Computed values

Formula & System & Functional & Remark & gas insertion energy E_ins (w.r.t. the free gas, negative for binding) [eV] \\
\hline
densified a-SiO2 & one Kr atom, min.-energy site, 1 cell, d(center–nearest atom) = 2.42 Å in pristine glass, min. contact d(Kr···O) = 2.82 Å & PBE0-D3(BJ) on r2SCAN+rVV10 geometries & not checked against measurements; the glass is a bond-switching model & 0.60 \\